{"formula": "Ca2GeS3", "sg": "Immm, no. 71", "xc": "r²SCAN", "atomic volume [Å³/atom]": 22.2}
{"formula": "BCo3Sc", "sg": "Pm-3m, no. 221", "xc": "r²SCAN", "Sc 3d orbital occupancy per atom": 1.9, "normalized first moment of the occupied Sc 3d projected density of states about EF [eV]": -2.37, "Co 3d orbital occupancy per atom": 7.9, "normalized first moment of the occupied Co 3d projected density of states about EF [eV]": -2.14, "B 2p orbital occupancy per atom": 2.9, "normalized first moment of the occupied B 2p projected density of states about EF [eV]": -4.50}
{"formula": "Ba2BiLuO6", "sg": "R-3, no. 148", "xc": "r²SCAN", "average Bader volume per Ba atom [Å³]": 23.1, "average Bader volume per Lu atom [Å³]": 11.4, "average Bader volume per Bi atom [Å³]": 12.0, "average Bader volume per O atom [Å³]": 14.2}
{"formula": "Mg6Ni16Si7", "sg": "Fm-3m", "xc": "r²SCAN", "electric field gradient Vzz at Mg [×10²¹ V/m²]": 1.02, "Mg-site field-gradient asymmetry parameter": 0.00, "magnitude of CQ(Mg) [MHz]": 4.92, "highest-frequency Mg NQR line [MHz]": 1.48}
{"formula": "C8H24Ge4MnN2S10", "sg": "I-4", "xc": "HSE", "calculated E_gap [eV]": 3.39}
{"formula": "C18H18O4S2", "sg": "C2, no. 5", "xc": "r²SCAN+rVV10", "electron density-of-states effective mass [m_0]": 4.8, "effective conduction band density of states (300 K) [cm⁻³]": 2.6e+20, "splitting between the lowest and second-lowest conduction bands [eV]": 0.02, "effective mass of holes [m_0]": 7.5, "mh* (DOS) [m_0]": 7.6, "effective density of states in the valence band at room temperature [cm⁻³]": 5.2e+20}
{"formula": "La5HgTe4", "sg": "I4/m", "xc": "r²SCAN+rVV10", "Te 5s orbital occupancy per atom": 1.6, "normalized first moment of the occupied Te 5s projected density of states about EF [eV]": -12.06, "Te 5p orbital occupancy per atom": 4.4, "normalized first moment of the occupied Te 5p projected density of states about EF [eV]": -3.80}
{"formula": "AuRh2Te3Y6", "sg": "C2/m, no. 12", "xc": "r²SCAN+rVV10", "Y–Rh nearest-neighbor distance [angstrom]": 2.78, "Y–Au nearest-neighbor distance [angstrom]": 2.93, "Y–Te nearest-neighbor distance [angstrom]": 3.09}
{"formula": "BaMo2O14P3", "sg": "Cc, no. 9", "xc": "r²SCAN+U", "effective density of states in the valence band at room temperature [cm⁻³]": 5.1e+19, "energy offset ΔE to the next same-spin valence band [eV]": 0.04, "magnitude of the VBM offset between spin channels [eV]": 1.27}
{"formula": "C13H15ClO", "sg": "P-1, no. 2", "xc": "r²SCAN+rVV10", "mean atoms-in-molecules (AIM) charge on C [e]": 0.07, "mean atoms-in-molecules (AIM) charge on H [e]": 0.04, "mean atoms-in-molecules (AIM) charge on O [e]": -1.21, "mean atoms-in-molecules (AIM) charge on Cl [e]": -0.25}
{"formula": "GeSe2", "sg": "Fdd2", "xc": "HSE", "calculated E_gap [eV]": 2.48, "measured": "GeSe2 (amorphous): optical gap 2.2 eV (optical absorption)"}
{"formula": "Ce2K3O6Y", "sg": "C2/m, no. 12", "xc": "r²SCAN+U", "Y 4d orbital occupancy per atom": 1.2, "occupied Y 4d band center relative to the valence band maximum [eV]": -4.37, "O 2p orbital occupancy per atom": 5.0, "occupied O 2p band center relative to the valence band maximum [eV]": -3.94}